pristine Al(111), ordered monolayer of the carboxylic acid C12H24O2 (R-COOH → RCOO* + ½ H2, R = undecyl), packing density 4.84 molecules/nm², 1 per supercell by r²SCAN+rVV10 on rev-vdW-DF2 geometries (remark: not checked against measurements) => φ (uncoated substrate) 4.21 eV